Computed values

formula & case & method & d(Si–Si) at the TS (bond formed) [angstrom] & TS distance between the H and Si atoms that become bonded [angstrom] & transition-state interatomic distance of the Si–H bond broken in the reaction [angstrom] & lower bound on the size of the imaginary frequency along the reaction coordinate at the TS [cm⁻¹] \\
\hline
otherwise Br-covered Si(001)-2×1 & reaction SiH2Cl2(g) → SiHCl2* + H* (dissociative adsorption) at the two atoms of one dimer (bare Si and bare Si), 2.36 nm² cell & r2SCAN+rVV10 & 2.88 & 1.62 & 1.68 & 97 \\